| Formula | Symmetry | Case | Functional | Remark | Result |
|---|---|---|---|---|---|
| WNb₂C₃ | #8 | - | PET-MAD-S 1.6 (machine-learned potential) | without LO-TO splitting | maximum zone-center phonon frequency (no LO-TO splitting) 610 cm⁻¹ |
| half-Heusler MgPdSb | - | - | r2SCAN+SOC | - | mean atomic volume 20.8 Å^3/atom |
| LaAu₄Ag₂ | #139 | - | HSE06 | - | density of electronic states g(E) within roughly 0.2 eV on either side of the Fermi level 0.429 states/eV per atom |
| MgIr₃ | #44 | at 3 GPa | HISS+SOC | - | calculated band gap 0.00 eV |
| ordered Mg₀.₆Zn₀.₄Se | #166 | - | PBEsol | - | enthalpy of formation -0.90 eV/atom |
| PdCdAu2 | F222 | - | r2SCAN | - | calculated band gap 0.00 eV |
| Y₂ZnIn | #225 | - | r2SCAN+SOC | - | density of electronic states g(E) within roughly 0.2 eV on either side of the Fermi level 0.640 states/eV per atom; mean magnitude of the group velocity on the Fermi surface 3.767 10⁵ m/s |
| Rb₃I₂ClF₆ | #12 | - | PBEsol | - | enthalpy of formation -1.87 eV/atom |
| Li2BaSiO4 | I-42m | - | DD-r2SCANH | - | calculated min. direct gap 8.320 eV |
| Ga₃Bi₃Te₄Se₂ | #2 | - | PBEsol | - | enthalpy of formation -0.23 eV/atom |
| ordered AlP₀.₈Sb₀.₂ | #160 | +1% biaxial strain in the (0001) plane, other dimensions held | r2SCAN | - | ΔE vs. the undeformed cell 2.658 meV per atom; average in-plane stress (tensile positive) 1.912 GPa |
| CaF2-type CoSi₂ | - | - | r2SCAN | without LO-TO splitting | maximum zone-center phonon frequency (no LO-TO splitting) 348 cm⁻¹ |
| Hf₄ZnGaC₂ | #187 | - | TPSS | - | density of electronic states g(E) within roughly 0.2 eV on either side of the Fermi level 0.505 states/eV per atom |
| NiSi₂ | #225 | - | HSE06 | without LO-TO splitting | maximum zone-center phonon frequency (no LO-TO splitting) 335 cm⁻¹ |
| Na3SeO4H | P-43m | - | MACE-MPA-0 (machine-learned potential) | - | incompressibility 36 GPa |
| ordered Cd₀.₅Hg₀.₅Te₀.₅Se₀.₅ | #8 | - | HSE06 | - | calculated band gap 0.54 eV |
| Hf₂PdPt₃Au₂ | #21 | - | PBEsol+DMFT | - | calculated band gap 0.00 eV |
| SrRhGa | #129 | +1.5% biaxial strain in the (001) plane, other dimensions held | r2SCAN | - | density of electronic states g(E) within roughly 0.2 eV on either side of the Fermi level 0.217 states/eV per atom; ΔE vs. the undeformed cell 4.884 meV per atom; average in-plane stress (tensile positive) 2.151 GPa |
| Gd₃ScO | #221 | - | PBEsol | not the ground state | mean atomic volume 22.5 Å^3/atom |
| ordered Ge₀.₁₂₅Si₀.₈₇₅ | #156 | -1% biaxial strain in the (10-10) plane | LDA | doubtful: the gap is so narrow that the bands may be crossed or inverted | calculated band gap 0.05 eV |
| HfCr₅Ga₂ | #115 | - | PBEsol | - | enthalpy of formation 0.02 eV/atom |
| FrAg₄Br₅ | #71 | - | mBEEF | - | CBM effective mass 0.32 m_e |
| Al₅N₃PAs | #44 | - | r2SCAN | - | softest optical mode frequency at q = 0 (negative if unstable) 88.30 cm⁻¹ |
| yellow HgI₂ | #36 | at 2 GPa | HSE06+D3 | - | first-shell I bond distance (max.) 2.659 Å; relative volume variation -18.01 % |